Computed values

| Formula | Space group | System | Theory | Remark | Result |
|---|---|---|---|---|---|
| Sc₂RuIn | P4/mmm | (110) face, film 4.6 angstroms in thickness | AM05 | - | E_vac − E_F 3.49 eV |
| Cs₂K₂ZnSb₂ | R3̄m | substitutional Te on the Sb site (Te_Sb), on 1 of 8 sublattice sites | r2SCAN | doubtful: the k-mesh, or the interpolation on it, may be too coarse | avg. dopant–NN distance 2.595 angstrom |
| Ir₃Ni | P4/mmm | - | PBEsol | - | cell volume per atom 13.2 A^3/atom |
| PuRh3 | Pm-3m | (111) surface, 11.4 Å film | HISS | doubtful: it includes the strain energy of another functional's geometry | specific surface energy 0.91 J/m^2 |
| niobium monoxide (NbO) | Pm3̄m | substitutional In on the Nb site (In_Nb), on 1 of 12 sublattice sites | PBEsol | - | energy of substitution 2.91 eV |
| Au₄In₃Sb | I4/mmm | substitutional Ag on the In site (Ag_In) (site 1 of 2), on 1 of 12 sublattice sites | PBEsol | doubtful | DOS within ~0.4 eV of E_F 0.337 states/eV per atom |
| BaPd₅Ga₂ | Immm | substitutional Cd on the Pd site (Cd_Pd) (9-fold site), on 1 of 20 sublattice sites | r2SCAN | - | DOS within ~0.4 eV of E_F 0.350 states/eV per atom |
| ordered In₀.₅Ga₀.₁₂₅Al₀.₃₇₅N | Pm | substitutional Cd on the In site (Cd_In) (site 2 of 4), on 1 of 8 sublattice sites | PBEsol | - | energy of substitution 2.10 eV |
| ordered Cd₀.₆Zn₀.₄S₀.₆Se₀.₄ | Imm2 | (100) face, film 4.0 angstroms in thickness | PBEsol | - | calculated smallest direct gap 1.989 eV |
| BaTiNiP₂ | I4̄m2 | neutral Ni-on-P antisite (Ni_P), vs. pure elements, 25 atoms/cell | LDA | doubtful: it includes the strain energy of another functional's geometry | E_f 3.45 eV |
| Pb₄SnS₃Se₂ | Cm | substitutional Bi on the Se site (Bi_Se) (next to 6 Pb), on 1 of 6 sublattice sites | HSE06 | - | calculated maximum gap around the Fermi energy 0.335 eV; calculated electronic gap between occupied and empty levels 0.000 eV |
| ordered Sn₀.₅Ge₀.₅ | Cm | neutral Ge vacancy defect (Vac_Ge) (next to 1 Ge and 3 Sn), Sn-rich environment, 36 atoms per supercell | PBEsol | - | E_f 1.49 eV |
| NaAuSe₂ | P2₁/c | (010) face, film 16.7 angstroms in thickness | HSE06 | - | electron affinity (EA) 4.67 eV |
| CaMgAgGa | F4̄3m | substitutional Au on the Ag site (Au_Ag), on 1 of 8 sublattice sites | HSE06 | - | DOS within ~0.4 eV of E_F 0.378 states/eV per atom |
| ordered MnAs₀.₅Sb₀.₅ | P6̄m2 | - | HSE06 | doubtful: it includes the strain energy of another functional's geometry | formation energy -0.28 eV/atom |
| Ca₂Au₃Sn₂ | C2/m | neutral Sn vacancy defect (Vac_Sn) (11-fold site), vs. pure elements, 42 atoms/cell | PET-MAD-S 1.6 (machine-learned potential) | - | E_f 1.91 eV |